Computed values

crystal	case	functional	remark	result
V_O+NH near the interface of amorphous HfO$_{2}$ on amorphous In$_{3}$GaZn$_{2}$O$_{8}$	0.5 Å deep in a-In$_{3}$GaZn$_{2}$O$_{8}$, measured from interface 1	HISS	one site in one model; a metastable level in HSE06; the passivant doesn't stay bonded at the defect; includes a wider rearrangement of the stack; its depth differs with its charge; the same calculation in HSE06 missed its lab check	(+2/+1) charge transition level above the VBM of amorphous In$_{3}$GaZn$_{2}$O$_{8}$ 1.58 eV
V_O+NH near the interface of amorphous Al$_{2}$O$_{3}$ on amorphous In$_{3}$GaZn$_{2}$O$_{8}$	0.4 Å deep in a-In$_{3}$GaZn$_{2}$O$_{8}$, measured from interface 1	HISS	one site in one model; a metastable level in HSE06; the passivant doesn't stay bonded at the defect; includes a wider rearrangement of the stack; its depth differs with its charge; the same calculation in HSE06 missed its lab check	(+4/+3) charge transition level above the VBM of amorphous In$_{3}$GaZn$_{2}$O$_{8}$ 1.34 eV